Computed values

At the PET-OMAD-S (machine-learned potential) level, Rh3Pt (Pm-3m) shows a bulk modulus K of 299 GPa.

According to PBEsol, Ge2SiC (P-4m2) (+3% biaxial strain in the (001) plane) has a bulk modulus K of 93 GPa.

According to PBEsol, L12 zirconium trialuminide has a bulk modulus K of 109 GPa.

At the PBEsol level, WRuN (No. 129) shows a bulk modulus K of 357 GPa.